Computed values

According to GGA-PBEsol, indium incorporated on the gallium sublattice (In_Ga) (site 3 of 3) in AlGaP₂ [C2, #5] (1 in 9) has a substitution energy of 0.52 eV.